| crystal | symmetry | case | functional | result |
|---|---|---|---|---|
| Ni3Pt7 | C2/m | (11-2) surface | RPBE | RPBE adsorption energy of H -0.38 eV; ΔE_ads(OH) at the RPBE level 0.43 eV; relative adsorption energy Ead(H) − Ead(OH) at the RPBE level -0.81 eV |
| BaMg8Zn4 | I4/mmm | - | r2SCAN | formation energy per atom -0.11 eV atom⁻¹ |
| SrSn2O3 | Pcca | - | HSE06 | calculated band-gap energy 2.77 eV |
| ErFe3Co2 | P6/mmm | - | r2SCAN | density ρ 8.78 g/cc; energy relative to competing phases 58 meV/atom; density of states at the Fermi level 0.54 per eV per atom |